Task: estimate the r²SCAN result for CaCdZn (P-6m2, #187).
Answer: enthalpy of formation -0.31 eV per atom